Crystal & Space group & System & Functional & Interatomic distance from Gd to each of its 2 nearest Si among the neighbours of Gd and of its original site [Å] & Spring constant for stretching between gadolinium and each of the 2 closest silicon atoms adjacent to it or to its initial position [eV/Å²] & Gadolinium–silicon separation for the 3rd to 4th closest Si atoms in the combined coordination environment of Gd and its starting site [Å] & k_stretch(Gd–Si) for the 3rd–4th closest Si to Gd among those adjacent to it or to its initial site [eV/Å²] \\
\hline
diamond cubic Si & Fd-3m, No. 227 & substitutional gadolinium, q = +1, with off-site relaxation of the gadolinium atom & r2SCAN & 2.69 & 6.6 & 2.87 & 4.8 \\